Calculated properties

With WC, we obtain for chromium gallium carbide (space group R-3m, rhombohedral) a near-Fermi-level density of states (DOS, window half-width ≈ 0.2 eV) of 0.700 states/eV per atom, a ⟨vF⟩ of 2.554 10⁵ m/s, a spin polarization P close to the Fermi level of -11.89 % and a maximum local spin moment of 0.819 μ_B.
With HSE06, we obtain for the (110) face of Rh-Sn compound Rh2Sn (space group Pnma, orthorhombic) (6.7 Å film) a near-Fermi-level density of states (DOS, window half-width ≈ 0.2 eV) of 0.493 states/eV per atom.
With r²SCAN, we obtain for MoFe4 (space group I4/m) (remark: doubtful) a near-Fermi-level density of states (DOS, window half-width ≈ 0.2 eV) of 0.520 states/eV per atom, a spin polarization P close to the Fermi level of 11.06 % and a maximum local spin moment of 2.453 μ_B.
With rev-vdW-DF2, we obtain for Hf3S2SeTe3 (space group Cm) a near-Fermi-level density of states (DOS, window half-width ≈ 0.2 eV) of 0.144 states/eV per atom.
Calculations on the (100) face of Co-Pt-Cu compound Co2Pt2Cu3 (space group C2/m, monoclinic) (10.2 Å film) with PBEsol yield a near-Fermi-level density of states (DOS, window half-width ≈ 0.2 eV) of 1.109 states/eV per atom, a spin polarization P close to the Fermi level of -64.32 % and a maximum local spin moment of 1.842 μ_B.
Calculations on the (11-20) face of zinc indium fluoride ZnInF6 (space group R-3, rhombohedral) (10.5 Å film) with mTASK yield a near-Fermi-level density of states (DOS, window half-width ≈ 0.2 eV) of 0.708 states/eV per atom.
Calculations on the Nb-V-Mo compound Nb4V2Mo3 (space group P-3m1, trigonal) with r²SCAN yield a near-Fermi-level density of states (DOS, window half-width ≈ 0.2 eV) of 1.027 states/eV per atom.
Calculations on the (110) face of V-Ag compound V3Ag2 (space group I4/mmm, tetragonal) (4.2 Å film) with PBEsol yield a near-Fermi-level density of states (DOS, window half-width ≈ 0.2 eV) of 1.091 states/eV per atom.